Calculated properties

Crystal, Space group, System, Functional, Remark, Result
rhodium platinum germanide RhPtGe, "F-43m, No. 216", "substitutional Co impurity at the Rh site, 1 in 8", r²SCAN-L, doubtful: it includes the strain energy of another functional's geometry, ΔE_sub 1.0 eV
Cu3SbS4, Pmn21, "P substituting for Sb, 1 in 4", DFT-r2SCAN, -, "unit-cell parameter a 7.467 Å; length of lattice vector b 6.483 Å; cell length c 6.208 Å; doped-site bond distance d_avg, averaged over the 4 nearest neighbours 2.115 Å; relative change in volume per atom -2.930 %"
Co-Ni-Al compound Co2NiAl3, "P4/mmm, No. 123", "neutral Al vacancy (next to 4 Co and 4 Ni), 24-atom cell, from the pure elements", DFT-r2SCAN, -, energy of formation 2.9 eV
9R-BaRuO3, "R-3m, No. 166", "substitutional Ag impurity at the Ru site (site 2 of 2), 1 in 6", DFT-r2SCAN, -, "unit-cell parameter a 5.765 Å; cell length c 22.38 Å; doped-site bond distance d_avg, averaged over the 6 nearest neighbours 2.287 Å; relative change in volume per atom 4.310 %"
Ni3GeSe4, "I-42m, No. 121", "neutral Ni vacancy (site 2 of 2), 32-atom cell", mBEEF, -, DOS near E_F (about ±0.4 eV) 0.808 states/eV per atom
Sc3AuAl2, P4/mmm, "(110) surface, 12.0 Å film", PET-OMat-S (machine-learned potential), -, surface energy per unit area 1.2 J/m^2
yttrium cobalt silicide YCo2Si2, "I4/mmm, No. 139", "(100) surface, 11.5 Å film", rev-vdW-DF2, -, work function 4.4 eV
NpOS, "P4/nmm, No. 129", "substitutional P impurity at the S site, 1 in 8", HSE12s, -, net spin magnetic moment per cell 23 Bohr magnetons; largest atomic spin magnetic moment 2.780 Bohr magnetons